First-principles data

We ran PBEsol on Hf2Pd3Au4 in C2/m and found that its density of states within about 0.2 eV of the Fermi energy is 0.315 states/eV per atom.